Computed values

Pd2Pt5Cu2 (space group C2/m); r²SCAN; nearest neighbours (Pt–Cu) 2.65 Å; nearest neighbours (Pd–Pt) 2.70 Å
trigonal IrGd2Ba3O9 (space group P-3m1); r²SCAN; nearest neighbours (Ir–O) 1.93 Å; nearest neighbours (Gd–O) 2.18 Å; nearest neighbours (Ba–O) 2.93 Å
cubic CoFeMnSi (space group F-43m); r²SCAN; nearest neighbours (Fe–Si) 2.41 Å; nearest neighbours (Mn–Co) 2.41 Å; nearest neighbours (Mn–Fe) 2.41 Å
orthorhombic Ga2S3 (space group Cmc2_1); r2SCAN+rVV10; nearest neighbours (Ga–S) 2.23 Å
monoclinic VCs2Te2Se (space group C2/m); r2SCAN+rVV10; nearest neighbours (V–Se) 2.36 Å; nearest neighbours (V–Te) 2.50 Å; nearest neighbours (Cs–Se) 3.71 Å; nearest neighbours (Cs–Te) 3.76 Å
tetragonal Ru4YGe6 (space group I-42m); r²SCAN; nearest neighbours (Ru–Ge) 2.38 Å; nearest neighbours (Y–Ru) 3.08 Å
orthorhombic Zn4YbCa (space group Imm2); r²SCAN; nearest neighbours (Zn–Zn) 2.58 Å; nearest neighbours (Yb–Zn) 3.06 Å; nearest neighbours (Ca–Zn) 3.07 Å
hexagonal AgCu3 (space group P6_3/mmc); r²SCAN; nearest neighbours (Cu–Cu) 2.54 Å; nearest neighbours (Cu–Ag) 2.65 Å
hexagonal InCuEr (space group P-62m); r²SCAN; nearest neighbours (Cu–In) 2.70 Å; nearest neighbours (Er–Cu) 2.95 Å
monoclinic Pd5NiTi6 (space group C2/m); r²SCAN; nearest neighbours (Ti–Ni) 2.69 Å; nearest neighbours (Ti–Pd) 2.70 Å
rhombohedral SnHgRb2Br6 (space group R-3); r2SCAN+rVV10; nearest neighbours (Hg–Br) 2.80 Å; nearest neighbours (Sn–Br) 2.89 Å; nearest neighbours (Rb–Br) 3.45 Å
Hf2ZnGe4 (space group Cmcm); r²SCAN; nearest neighbours (Ge–Ge) 2.59 Å; nearest neighbours (Zn–Ge) 2.62 Å; nearest neighbours (Hf–Ge) 2.76 Å
cubic In2Ti6C (space group Fm-3m); r²SCAN; nearest neighbours (Ti–C) 2.13 Å; nearest neighbours (Ti–In) 2.98 Å
rhombohedral AgPt2Mg4 (space group R-3m); r²SCAN; nearest neighbours (Mg–Pt) 2.66 Å; nearest neighbours (Mg–Ag) 2.80 Å
monoclinic TlPuO5As (space group C2/c); r2SCAN+U; nearest neighbours (As–O) 1.69 Å; nearest neighbours (Pu–O) 2.10 Å; nearest neighbours (Tl–O) 2.64 Å
CsPbPdF6 (space group Imma); r²SCAN; nearest neighbours (Pd–F) 1.96 Å; nearest neighbours (Pb–F) 2.38 Å; nearest neighbours (Cs–F) 2.93 Å